Simulation summary

K3Fe5(PO4)6 (space group C2/c, #15) was studied in HSE06 hybrid DFT, where its calculated electronic band gap equals 3.36 eV.
Y2O2(SO4) (space group C2/c, #15) was studied in r²SCAN shifted to the HSE06 gap, where its n∞ equals 1.84, its electronic part of the relative permittivity (εel) equals 3.39, its n at 589 nm equals 1.86, its Δn (long-wavelength limit) equals 0.052, its Δn at 589 nm equals 0.056 and its Abbe value equals 60.
Within HSE06 hybrid DFT, ZnC8O4F4·4H2O (space group P-1, #2) is found to have a calculated direct band gap of 4.45 eV and a calculated band gap including spin-orbit coupling of 4.45 eV.
Within r2SCAN meta-GGA, solongoite (Ca2[B3O4(OH)4]Cl) is found to have a band gap Eg neglecting spin-orbit coupling (r2SCAN) of 6.36 eV.
The 121Sb Mössbauer spectrum of Pd2HfSb (space group P63/mmc) was studied in r2SCAN meta-GGA, where its antimony isomer shift referenced to InSb equals 2.41 mm/s and its nuclear quadrupole coupling constant of antimony equals 0.05 mm/s.
CoCrV4O12 (space group P1) was studied in r²SCAN+U, where its linear pressure coefficient of Eg equals -4.9 meV/GPa, its calculated ∂Eg/∂(ln V) equals 0.35 eV, its calculated rate of change of the minimum vertical gap with the natural logarithm of volume equals 0.44 eV, its d(log moment)/d(log volume) equals 0.13 and its B equals 72.1 GPa.
Gd2SiAt2 (space group P-3m1, #164) was studied in r²SCAN+rVV10 shifted to the HSE06 gap, where its index of refraction at 589 nm for light polarized perpendicular to the c-axis equals 1.97 and its refractive index nc at 589 nm equals 3.33.
La4SbN2 (space group Cmcm) was studied in r2SCAN meta-GGA, where its crystal density equals 6.78 g/cm³.
Within r2SCAN meta-GGA, Rb2PaF7 (space group C2/c, #15) is found to have a bulk modulus B0 of 39 GPa.
Within r2SCAN meta-GGA, Sr2Au3Sn4Ge (space group P-4m2, #115) is found to have a bare plasma frequency ωpl of 3.31 eV, a Fermi velocity vF (rms) of 5.86 ×10⁵ m/s, a ρλ of 28.7 ×10⁻¹⁶ Ω m², a min. plasma freq. of 2.11 eV, a Drude plasma energy (maximum over directions) of 3.77 eV and a figure of merit ρλ along the optimal transport axis of 22.8 ×10⁻¹⁶ Ω m².
Within r2SCAN meta-GGA, ScNiIn2 (space group I4/mmm, #139) is found to have a Sc 3d orbital occupancy per atom of 2.0, a DOS-weighted average of E − EF over occupied Sc 3d states of -1.94 eV, a Ni 3d orbital occupancy per atom of 8.9, a DOS-weighted average of E − EF over occupied Ni 3d states of -1.73 eV, an In 5s orbital occupancy per atom of 1.2 and a DOS-weighted average of E − EF over occupied In 5s states of -5.83 eV.
Within r²SCAN+rVV10 shifted to the HSE06 gap, Rb3AlBi2 (space group Ibam, #72) is found to have a calculated offset of the absorption onset above the band gap of 0.33 eV, a threshold energy for direct absorption of 10 per micrometer of 1.65 eV, an α_dir(589 nm) of 22 per μm and an ideal PCE at 0.5 μm absorber thickness (direct transitions only) of 15.4 %.
Ti3Te4 (space group P63/m) was studied in r²SCAN+rVV10, where its d(log moment)/d(log volume) equals 3.22 and its B equals 42.1 GPa.
ZrRhIr2 (space group P4/mmm) was studied in r2SCAN meta-GGA, where its interband part of Im ε(ω) at a photon energy of 3 eV equals 23 and its interband part of Im ε(ω) at a photon energy of 5 eV equals 13.
Within r2SCAN meta-GGA, Ca2Cu4Ga3Ge (space group P-4m2, #115) is found to have an elastic stiffness C11 of 135 GPa, an elastic stiffness C12 of 29.6 GPa, an elastic stiffness C13 of 68.4 GPa, an elastic stiffness C33 of 123 GPa and an elastic stiffness C66 of 26.2 GPa.
Na3Ni2ScO6 (space group C2/m, #12) was studied in r²SCAN+U, where its ⟨q_Bader⟩(Na) equals 0.86 e, its ⟨q_Bader⟩(Ni) equals 1.41 e, its ⟨q_Bader⟩(Sc) equals 2.06 e and its ⟨q_Bader⟩(O) equals -1.24 e.
Mg14TiCu (space group P-6m2) was studied in r2SCAN meta-GGA, where its elastic stiffness C11 equals 74.9 GPa, its elastic stiffness C12 equals 38.4 GPa, its elastic stiffness C13 equals 18.2 GPa, its elastic stiffness C33 equals 104 GPa and its elastic stiffness C44 equals 26.8 GPa.
Sc2Ir3Al9 (space group Cmcm, #63) was studied in r2SCAN meta-GGA, where its ΔHf equals -0.90 eV per atom.
α-HgI2 (space group P42/nmc, #137) was studied in r²SCAN shifted to the HSE06 gap+SOC, where its calculated offset of the absorption onset above the band gap equals 0.11 eV, its threshold energy for direct absorption of 10 per micrometer equals 2.74 eV, its α_dir(589 nm) equals 2.7 per μm and its ideal PCE at 0.5 μm absorber thickness (direct transitions only) equals 24.1 %.
Within r2SCAN meta-GGA, Fe4Co3Rh (space group P4/mmm, #123) is found to have a shortest Fe–Co bond length of 2.47 Å and a shortest Fe–Rh bond length of 2.52 Å.
MnSb2F8 (space group C2/m, #12) was studied in r²SCAN+U+rVV10 shifted to the HSE06 gap, where its index of refraction at 589 nm for light polarized 6° from the c-axis equals 1.65, its 589 nm refractive index along an indicatrix axis inclined at 3° to b equals 1.73 and its n(589 nm) nearly ⊥ bc equals 1.73.
Within r2SCAN meta-GGA, Ba3WO5Cl2 (space group Cmcm, #63) is found to have a Cl 3p orbital occupancy per atom of 5.8 and a centroid of the occupied Cl 3p PDOS (E_VBM = 0) of -1.94 eV.
RbPt3AlO8 (space group Cm, #8) was studied in r2SCAN meta-GGA, where its mh at 19° to [100] equals 1.8 mₑ, its m*h,b equals 3.2 mₑ and its hole effective mass at 19° from the normal to the ab plane equals 6.1 mₑ.
La2Ge (space group Pnma, #62) was studied in r2SCAN meta-GGA, where its La-5d N(EF) per eV per La atom equals 0.76, its La-4f N(EF) per eV per La atom equals 0.065, its Ge-4s N(EF) per eV per Ge atom equals 0.008 and its Ge-4p N(EF) per eV per Ge atom equals 0.16.